First-principles data

When a neutral La vacancy (next to 3 Pd and 4 Pt) in La4PtPd3 (space group Pmm2) (32-atom cell) is calculated with r²SCAN+D3(BJ)-ATM+SOC, the D(E) averaged from about 0.4 eV below to about 0.4 eV above E_F is 0.704 states/eV per atom.
We ran SCAN on neutral Ru on the Pt site in Ru-Pt compound Ru3Pt2 (space group I4/mmm) (25-atom supercell, Pt-rich conditions) (remark: doubtful: it includes the strain energy of another functional's geometry) and found that its formation energy is 0.1 eV.
We ran GGA-PBEsol on the magnesium arsenide MgAs2 (space group Pna21) and found that its S-wave velocity of the polycrystalline material is 2.132 km/s and its Θ_D (elastic) is 238.1 K.
We ran SevenNet-l3i5 (machine-learned potential) on the Ag-Cu-Al compound Ag2CuAl2 (space group R3m) (remark: without LO-TO splitting) and found that its top zone-centre optical mode is 319 cm⁻¹.